{"compound": "CuPd5Fe4", "space_group": "P4/mmm, No. 123", "method": "r2SCAN meta-GGA", "Fe–Pd nearest-neighbor distance [Å]": 2.64, "Pd–Cu nearest-neighbor distance [Å]": 2.64}
{"compound": "ZnRu2Ta", "space_group": "P4/mmm, No. 123", "method": "r2SCAN meta-GGA", "Ru–Zn nearest-neighbor distance [Å]": 2.64, "Ta–Ru nearest-neighbor distance [Å]": 2.68}
{"compound": "C5H6BrNO4S", "space_group": "P2_1/c, No. 14", "method": "r2SCAN+rVV10", "C–H nearest-neighbor distance [Å]": 1.09, "O–N nearest-neighbor distance [Å]": 1.21, "shortest C–C distance [Å]": 1.33, "O–S nearest-neighbor distance [Å]": 1.44, "C–Br nearest-neighbor distance [Å]": 1.86}
{"compound": "Pt3Y2", "space_group": "C2/m, No. 12", "method": "r2SCAN meta-GGA", "shortest Pt–Pt distance [Å]": 2.77, "Y–Pt nearest-neighbor distance [Å]": 2.81}